Calculated properties

Compound & Case & Method & Remark & Result \\
\hline
the reaction Mo(N(CH3)2)4* → Mo(N(CH3)2)3* + N(CH3)2* on Mo(321) precovered with 5.4 Si per nm² & 1.67 nm² cell & harmonic transition-state theory on RPBE//rev-vdW-DF2 & the barrier may be too high, as the path starts above the reactants' lowest state; only an estimate, as no saddle converged; may be too fast, as any rise to the separated fragments isn't counted & log₁₀ of the surface reaction probability per collision from the gas phase at 300 °C -16.2 \\
the reaction SiH(CH3)3* → SiH(CH3)2* + CH3* on Ru(0001) precovered with 9.8 O per nm² & 1.02 nm² cell & harmonic transition-state theory on rev-vdW-DF2 & this method missed its lab check on clean surfaces' barriers; the barrier may be too high, as the path starts above the reactants' lowest state; the layer rearranges into a higher form than its reference, and a lower one may exist; any barrier to entering the layer is left out; DFT didn't follow the whole path; may be too fast, as any rise to the separated fragments isn't counted & log10 γ (reaction probability per gas-phase collision with the surface, no blocking by the layer, 300 °C) -7.2 \\
elementary step Si$_{3}$H$_{8}$(ads) → SiH$_{3}$SiH$_{2}$SiH$_{2}$(ads) + H(ads) on PF$_{3}$-precovered (2.9 nm⁻²) δ-Ni$_{2}$Si(100) with Ni termination, indexed in the b < a < c setting & surface cell area 1.05 nm² & harmonic transition-state theory on r2SCAN+rVV10//rev-vdW-DF2 & the same calculation in rev-vdW-DF2 missed its lab check on clean surfaces' barriers; the layer rearranges into a higher form than its reference, and a lower one may exist & log10 γ (reaction probability per gas-phase collision with the surface, no blocking by the layer, 300 °C) 0.0 \\
reaction Rh(EtCp)(CO)2* → Rh(EtCp)(CO)* + CO* on Rh(111) precovered with 7.6 CO per nm² & surface cell area 1.57 nm² & harmonic transition-state theory on rev-vdW-DF2 & this method missed its lab check on clean surfaces' barriers; any barrier to entering the layer is left out; may be too fast, as any rise to the separated fragments isn't counted & log10 γ (reaction probability per gas-phase collision with the surface, no blocking by the layer, 300 °C) 0.0 \\
CH$_{3}$OH(ads) → CH$_{3}$O(ads) + H(ads) on acetylacetonate-covered Ir(111) (1.9 ligands/nm²) & 1.61 nm² cell, acac: acetylacetonate & harmonic transition-state theory on r2SCAN+rVV10//rev-vdW-DF2 & the same calculation in rev-vdW-DF2 missed its lab check on clean surfaces' barriers; the barrier may be too high, as the path starts above the reactants' lowest state; any barrier to entering the layer is left out & log10 γ (reaction probability per gas-phase collision with the surface, no blocking by the layer, 300 °C) -1.6 \\
elementary step Al(CH$_{3}$)$_{2}$Cl* → Al(CH$_{3}$)Cl* + CH$_{3}$* on Al$_{3}$Sc(111) (Al/Sc termination) precovered with 5.2 I per nm² & surface cell area 1.16 nm² & harmonic transition-state theory on RPBE//rev-vdW-DF2 & the layer rearranges into a higher form than its reference, and a lower one may exist; any barrier to entering the layer is left out; may be too fast, as any rise to the separated fragments isn't counted & log10 γ (reaction probability per gas-phase collision with the surface, no blocking by the layer, 300 °C) -19.2 \\
the reaction SiCl2* → SiCl* + Cl* on Si-terminated Mo3Si(110) precovered with 14.8 N per nm² & 1.35 nm² cell & harmonic transition-state theory on rev-vdW-DF2 & this method missed its lab check on clean surfaces' barriers; the layer has a lower arrangement that the search missed; the surface itself rearranges; may include a further rebuilding of the surface; any barrier to entering the layer is left out & log10 γ (reaction probability per gas-phase collision with the surface, no blocking by the layer, 300 °C) 0.0 \\
H loss from adsorbed SiH$_{3}$N(CH$_{3}$)$_{2}$ to give SiH$_{2}$N(CH$_{3}$)$_{2}$* and H* on the Ni/Si termination of NiSi(111) after preadsorption of 8.6 CO/nm² & surface cell area 1.16 nm² & harmonic transition-state theory on r2SCAN+rVV10//rev-vdW-DF2 & the same calculation in rev-vdW-DF2 missed its lab check on clean surfaces' barriers; the barrier may be too high, as the path starts above the reactants' lowest state; the surface itself rearranges; the layer rearranges into a higher form than its reference, and a lower one may exist; may be too fast, as any rise to the separated fragments isn't counted & log10 γ (reaction probability per gas-phase collision with the surface, no blocking by the layer, 300 °C) -9.2 \\
reaction Al(CH3CH(CH2)CH3)3* → Al(CH3CH(CH2)CH3)2* + CH3CH(CH2)CH3* on Al/Ni-terminated NiAl(110) precovered with 1.8 dmap per nm² & 1.64 nm² cell, dmap: 1-dimethylamino-2-propoxide & harmonic transition-state theory on RPBE//rev-vdW-DF2 & the layer rearranges into a higher form than its reference, and a lower one may exist; the search may have missed a lower arrangement of the layer; any barrier to entering the layer is left out; may be too fast, as any rise to the separated fragments isn't counted & log10 γ (reaction probability per gas-phase collision with the surface, no blocking by the layer, 300 °C) -33.9 \\
the reaction HI* → H* + I* on Si-terminated tetragonal WSi2(112) precovered with 4.8 Cl per nm² & 1.24 nm² cell & harmonic transition-state theory on optB88-vdW//rev-vdW-DF2 & the same calculation in rev-vdW-DF2 missed its lab check on clean surfaces' barriers; any barrier to entering the layer is left out & log10 γ (reaction probability per gas-phase collision with the surface, no blocking by the layer, 300 °C) -3.5 \\
Cl loss from Ta(CH$_{3}$)$_{3}$Cl$_{2}$* to give Ta(CH$_{3}$)$_{3}$Cl* and Cl* on the Si-terminated (10$\bar{1}$2) facet of TaSi$_{2}$ already carrying 13.8 H adatoms per nm² & surface cell area 1.53 nm² & harmonic transition-state theory on RPBE//rev-vdW-DF2 & the surface itself rearranges; may be too fast, as any rise to the separated fragments isn't counted & log10 γ (reaction probability per gas-phase collision with the surface, no blocking by the layer, 300 °C) -20.3 \\